Task: estimate the r²SCAN+rVV10 result for a zero-bias MIM junction of FE ZrO₂(111) (Pca2_1) with Ru(0001) on both sides (6 cation planes thick, hcp Ru strained to fit the film, abrupt single-domain model, polarization counted from cubic fluorite, polarized from bottom to top, with one O vacancy just under cation plane 2 from the bottom (by its place in the cubic fluorite), on a site that is threefold in the bulk, one per 46 Å², neutral cell, planes counted from the interface that the polarization points away from) (remark: not checked against measurements; the defect may be spread over several sites).
Answer: defect-induced band shift relative to the Fermi level in cation plane 1 -0.07 eV, defect-induced band shift relative to the Fermi level in cation plane 2 -0.03 eV, defect-induced band shift relative to the Fermi level in cation plane 3 -0.07 eV, defect-induced band shift relative to the Fermi level in cation plane 4 -0.03 eV, defect-induced band shift relative to the Fermi level in cation plane 5 -0.01 eV and defect-induced band shift relative to the Fermi level in cation plane 6 0.00 eV

Q: What does r2SCAN give for an O atom (neighbours Zn at 2.09 Å (which has 4 O), In at 2.13 Å (6 O), In at 2.15 Å (5 O), In at 2.23 Å (6 O); 3.03 Å from the defect) at interstitial H (charge -1; as H on metal; nearest metals Zn at 1.7 Å, In at 2.0 Å, Ga at 3.0 Å, In at 3.3 Å and Zn at 3.4 Å) in amorphous mixed oxide of indium, gallium and zinc in the atomic proportions 3:2:1 (remark: not checked against measurements; a learned potential made the glass; usually not the lowest form at this charge; includes a lasting rearrangement of the glass; without the cell's charged background, about 0.2 eV higher per unit of positive charge; with the core hole its sign may differ)?
A: The initial-state O 1s binding-energy shift (relative to its element's mean in the defect-free film) is -0.49 eV and the initial-state O 1s binding-energy shift (relative to the same atom without the defect) is -0.40 eV.

Q: What does r²SCAN molecular dynamics give for the recoil ejection of HfCl2 from the surface of (1̄11) surface of monoclinic HfO₂, originally clean, then Cl-substituted (O replaced by 2 Cl, 5.3 per nm²) (kick along the outward normal to the group HfCl2 as a whole with ligands that it shared with its neighbours, which has 4 Hf-O and 2 Cl-Hf bonds to the surface and whose Hf lies 5.73 Å below the highest atom, 1.31 nm² cell at 0 K) (remark: not checked against measurements; may be off, as the trajectory didn't conserve energy well; it probably has to squeeze past another atom; the threshold for a recoil of one of its atoms alone could be quite different)?
A: The threshold recoil energy (at which the Hf leaves as HfCl2O) is 19.1 eV.

Q: What does DD-r²SCAN give for Cr on Al's site in rhombohedral LaAlO3 (R-3c) (in its lowest form at each charge) (remark: rough, as the host's stress is far from linear; not checked against measurements)?
A: The pressure coefficient of the transition level's height above the valence band (+2/+1) is 3 meV/GPa and the pressure coefficient of the transition level's depth below the conduction band (+2/+1) is -12 meV/GPa.

Q: What does DD-PBE0 on r²SCAN geometries give for an extra Mg atom in borosilicate glass with four B to 15 Si (charge +1, Fermi level at mid-gap, mean over cells' lowest sites) (remark: not checked against measurements; the glass is a bond-switching model)?
A: The solution energy (against a free Mg atom) is -1.41 eV.

Q: What does r²SCAN-D4//ωB97X-D3(BJ) give for the gas-phase ligand exchange Rh(C2H4)2(acac) + Si2H6 → RhH(C2H4)2 + CH3C(O)CHC(CH3)OSiH2SiH3 (acac: acetylacetonate) (remark: not checked against measurements)?
A: The reaction enthalpy at 298 K is 111.1 kJ/mol.

Task: estimate the r²SCAN+rVV10//rev-vdW-DF2 result for TiI4 adsorbed on Al-terminated Al3Ti(110) precovered with 3.6 CH3CH(CH2)CH3 per nm² (1.4 nm² cell) (remark: the same calculation in rev-vdW-DF2 missed its lab check on clean surfaces; it may split as it lands).
Answer: adsorption energy (negative if bound) -0.81 eV

Task: estimate the B3LYP-D4/C-PCM result for the first transition state in the aqueous cleavage of the Si-F bond of Si(OH)3-F by acid hydrolysis with H3O⁺ (no further explicit waters, etchant at 1 mol/L, associative path; at this point: Si-O forms and H transfer).
Answer: Si-F distance (bond to the leaving group) 1.599 Å, magnitude of the imaginary frequency 134 cm-1, Si-O distance (forming bond) 2.429 Å and angle between the forming bond and the bond to the leaving group 168 degrees

Q: What does r²SCAN on PBEsol geometries give for randomly placed F atoms on W sites in W (Im-3m) (12.0 per 100 lattice sites) (remark: the lattice partly rebuilt itself on relaxing)?
A: The density of states at the Fermi level is 0.50 states/(eV atom).

Q: What does PBEsol ΔSCF on r²SCAN+rVV10 geometries give for an F atom (in F6W; bonded to W; one of 2 alike) of reacted WF6 (split into F5W (on O and Zn) and F (on Zn)) on fluorinated wurtzite ZnO(101̄0) slab, 11.9 F per nm² (coverage 0.75 per nm²) (remark: its lab check passed, but had no case like this; the surface is metastable, as it has a lower form; other products may be lower; less sure, as electrons probably drifted into a level that the hole pulls down)?
A: The core-level F 1s binding energy (from the vacuum level of the adsorbate-free surface, calibrated to one measured line) is 691.91 eV.

Task: estimate the HISS result for In on Si's site next to interstitial O in diamond cubic Si (Fd-3m) (net spin 0 μB at charge +1 and 1 μB at charge 0) (remark: this method missed its lab check).
Answer: transition level above valence band (+1/0) 0.19 eV and transition level below conduction band (+1/0) 1.23 eV

Q: What does ωB97M-V/SMD//B3LYP-D4 give for neutral Si–N hydrolysis of Si(NH₂)₃-NH₂ (Si3N4 cluster model) in water (4 further explicit waters, in pure water, associative path) (remark: this method missed its lab check; the change with temperature is unreliable; ωB97M-V's Si-N barriers are far below those from measured etch rates)?
A: The Gibbs energy barrier at 80 °C (largest rise from the reactants or any minimum reached first) is 85.8 kJ/mol, the log10 of the Eyring rate per bond in s⁻¹ (80 °C, in pure water) is 0.2, the Gibbs energy barrier at 160 °C (largest rise from the reactants or any minimum reached first) is 100.6 kJ/mol and the log10 of the Eyring rate per bond in s⁻¹ (160 °C, in pure water) is 0.8.

Task: estimate the HSE06-D3(BJ)//r²SCAN+rVV10 with a ωB97M-V cluster correction result for the reaction O-Zr(C5H5)(NMe2)2* + H2 → O-ZrH(C5H5)(NMe2)* + HNMe2 (co-reactant's ligand exchange; following O-H* + ZrCp(NMe2)3 → O-Zr(C5H5)(NMe2)2* + HNMe2; the grafted Zr is bonded to one O of the surface) on α-cristobalite SiO2(101) with 4.9 single silanols per nm² (1.63 nm² cell) (remark: r2SCAN+rVV10 missed its lab check on barriers; other bonds change too).
Answer: reverse barrier (from the adsorbed products) 1.24 eV

Q: What does r²SCAN with HSE06 band edges give for oxygen-site selenium (Se_{O}) in PZT 50/50 (R3m) (on the 9b site with 1 Ti + 1 Zr neighbours at a mean 2.05 Å, with the pure elements as reservoirs) (remark: a lower state may be missing; not checked against measurements)?
A: The formation energy with Fermi level in mid gap is 4.46 eV and the most stable charge with Fermi level in mid gap is 0.00 e.

Q: What does PBEsol on r²SCAN+rVV10 geometries give for a (001)-cut slab of alpha-PbO₂-type TiO₂ (Pbcn) with 2 cationic layers and vacuum on both sides (indexed on a 4.5 × 5.5 × 4.9 Å cell, bare) (remark: not checked against measurements; the film left that phase as it relaxed, and what it became depends on the search; these methods wrongly put other TiO2 phases below rutile)?
A: The energy relative to the bulk rutile (P42/mnm) phase is 609.4 meV per cation.

Task: estimate the r²SCAN with a full core hole result for an O atom (neighbours Ga at 1.84 Å (which has 4 O), In at 2.09 Å (4 O), In at 2.14 Å (5 O); 2.75 Å from the defect) at an O vacancy (charge +2; the missing O was bonded to 2 In and 1 Ga; nearest metals In at 2.1 Å, In at 2.3 Å, Ga at 2.7 Å, Ga at 3.3 Å and Ga at 3.9 Å) in low-density a-InGaZnO₄ (ρ = 4.75 g/cm³) (remark: such values missed their lab check; a learned potential made the glass).
Answer: shift of the onset of the O K-edge absorption (relative to the same atom without the defect) -0.45 eV and shift of the centroid of the O K-edge absorption (relative to the same atom without the defect) -0.15 eV

Task: estimate the r2SCAN result for a near-interface O vacancy with incorporated F in the Al₂O₃/Ge(001) stack (0.4 Å into the amorphous Al2O3 from interface 1, the upper (001) face of Ge against Al2O3) (remark: one site in one model; includes a wider rearrangement of the stack; its depth differs with its charge; not checked against measurements).
Answer: binding energy (positive if bound) relative to interstitial F 5.1 Å into the amorphous Al2O3 (Fermi level at the CBM of Ge) 0.72 eV

Q: What does transition-state theory on HSE06-D3(BJ)//r²SCAN+rVV10 with a ωB97M-V cluster correction give for the reaction N-Ti(NMe2)3* + N2H4 → N-Ti(NMe2)2(NHNH2)* + HNMe2 (co-reactant's ligand exchange; following N-H* + Ti(NMe2)4 → N-Ti(NMe2)3* + HNMe2; the grafted Ti is bonded to one NH of the surface) on β-Si₃N₄(0001) surface with 6.0 NH₂/nm² and 6.0 NH/nm² (1.50 nm² cell) (remark: r2SCAN+rVV10 missed its lab check on barriers)?
A: The log10 of the rate of crossing the barrier in s⁻¹ (from the gas at 1 Torr, per free site, 100 °C) is -4.0, the log10 of the rate of crossing the barrier in s⁻¹ (from the gas at 1 Torr, per free site, 200 °C) is -2.8, the log10 of the rate of crossing the barrier in s⁻¹ (from the gas at 1 Torr, per free site, 300 °C) is -1.9, the log10 of the rate of crossing the barrier in s⁻¹ (from the gas at 1 Torr, per free site, 400 °C) is -1.3, the log10 of the rate constant of crossing the barrier in s⁻¹ (from the adsorbed state, 100 °C) is 0.1 and the log10 of the rate constant of crossing the barrier in s⁻¹ (from the adsorbed state, 200 °C) is 2.8.

Task: estimate the HSE06//r²SCAN+rVV10 result for the reaction HF(g) → HF(surface, split or whole) on initially clean rutile GeO₂(110) with 2.8 adsorbed HF molecules per nm² (1.07 nm² cell) (remark: not checked against measurements; sensitive to the slab's thickness).
Answer: mean reaction energy (from zero up to this coverage) -1.59 eV and mean reaction energy (from 1.9 per nm² up to this coverage) -1.48 eV

Q: What does optB88-vdW//rev-vdW-DF2 give for atomic H on Al-terminated RuAl(100) with 9.3 Al per nm² preadsorbed (1.07 nm² cell) (remark: the same calculation in rev-vdW-DF2 missed its lab check on clean surfaces; the clean surface was searched harder than the layer)?
A: The change in adsorption energy from the clean surface (positive if weaker) is 0.22 eV.

Q: What does RPBE ΔSCF on r²SCAN+rVV10 geometries give for an F atom (bonded to Ti, and to Ir of the surface; F-Ti 1.93 Å, F-surface Ir 2.14 Å) of intact adsorbed TiF4 on Ir(111)-(2×2)-O (θ = 1/4, fcc sites) (coverage 0.98 per nm²) (remark: its lab check passed, but had no case like this; partly dissociated, with a bond stretched by over 18%; a bond of the surface opens)?
A: The core-level F 1s binding energy (from the Fermi level, calibrated to one measured line) is 683.59 eV.

Q: What does r²SCAN on HSE06 geometries give for the niobium–yttrium complex (Nb_{Zr}–Y_{Zr}) in monoclinic zirconium dioxide (charge +1, spin 1/2, about C1 symmetry, nucleus: O with 1 Nb at 1.89 Å, 1 Zr at 2.23 Å and 1 Y at 2.24 Å, 2.86 Å from the atom with the most spin)?
A: The quadrupole coupling eQVzz/h of ¹⁷O is -0.60 MHz and the net spin on the atom (in its Voronoi cell) is 0.034 electrons.

Task: estimate the r2SCAN result for F_O in amorphous In-Ga-Zn-O (In:Ga:Zn = 1:4:1) (at an O site originally bonded to Zn at 1.96 Å, Zn at 1.98 Å, Ga at 2.02 Å, In at 2.17 Å) (remark: a learned potential made the glass; not checked against measurements; one site in one model).
Answer: Fermi level, counted upwards from the conduction band minimum, at which the ion takes two electrons and parts into a neutral O vacancy and a distant ion (charge +1) 0.52 eV

Q: What does HSE06 ΔSCF on r²SCAN geometries give for the yttrium–vacancy complex (Y_{Al}–V_{Al}) in aluminum nitride (charge -3, atom: Y with 5 N at 2.08 to 2.48 Å, part of the defect) (remark: such values missed their lab check, which had only other elements)?
A: The core-level Y 3d binding-energy shift (relative to Y on Al's site at charge 0) is -1.53 eV.